Simulation summary

When monoclinic LuSmO$_{3}$ [Cm, No. 8] is calculated with PBE, the ρ$_{calc}$ is 8.70 g/cm³ and the decomposition energy (negative if stable) is 35 meV/atom.
We ran r²SCAN+U on CoLiAsO4 [C2, No. 5] and found that its ρ$_{calc}$ is 4.89 g/cm³ and its decomposition energy (negative if stable) is 25 meV/atom.
When hexagonal NiLaH$_{8}$ [P6$_{3}$/mmc, No. 194] is calculated with r2SCAN, the ρ$_{calc}$ is 4.73 g/cm³, the atomisation energy per atom is 2.78 eV per atom and the DOS at E$_{F}$ is 0.063 per eV per atom.
We ran r²SCAN+U on orthorhombic CoBa$_{4}$O$_{5}$ [Cmcm, No. 63] and found that its ρ$_{calc}$ is 5.92 g/cm³.
We ran r2SCAN on orthorhombic AlCr$_{3}$B$_{2}$ [Pmm2, No. 25] (nonmagnetic calculation) and found that its ρ$_{calc}$ is 5.77 g/cm³, its atomisation energy per atom is 4.61 eV per atom and its DOS at E$_{F}$ is 0.929 per eV per atom.
Experiment gives TiO2 (rutile, P42/mnm) a density of 4.1 g/cm³ (powder). When TiO2 [Fd-3m] (no spin) is calculated with r²SCAN+U, the ρ$_{calc}$ is 3.60 g/cm³.
We ran r2SCAN on cubic Hg$_{2}$MgSc [Fm$\bar{3}$m, No. 225] and found that its ρ$_{calc}$ is 9.51 g/cm³, its decomposition energy (negative if stable) is -77 meV/atom, its atomisation energy per atom is 2.10 eV per atom and its DOS at E$_{F}$ is 0.32 per eV per atom.
We ran r²SCAN+U+rVV10 on hexagonal Mn$_{2}$Ge$_{3}$O$_{8}$ [P6$_{3}$/mmc, No. 194] and found that its ρ$_{calc}$ is 5.40 g/cm³ and its decomposition energy (negative if stable) is 82 meV/atom.
When tetragonal AgCsBr$_{2}$ [P4/nmm, No. 129] is calculated with r²SCAN+rVV10, the ρ$_{calc}$ is 4.80 g/cm³, the decomposition energy (negative if stable) is -3 meV/atom and the atomisation energy per atom is 2.98 eV per atom.
We ran r²SCAN+rVV10 on monoclinic CuSe$_{2}$O$_{5}$ [C2/c, No. 15] and found that its ρ$_{calc}$ is 4.62 g/cm³, its decomposition energy (negative if stable) is -13 meV/atom and its atomisation energy per atom is 3.79 eV per atom.
We ran r²SCAN+rVV10 on monoclinic Pd$_{2}$K$_{3}$RbC$_{4}$ [Pm, No. 6] and found that its ρ$_{calc}$ is 3.19 g/cm³, its decomposition energy (negative if stable) is 14 meV/atom and its atomisation energy per atom is 4.35 eV per atom.
When Nd2O3 (P-3m1) is measured, the density is 7.24 g/cm³ (293 K). When Nd2O3 [Pmmn] is calculated with r2SCAN, the ρ$_{calc}$ is 7.16 g/cm³.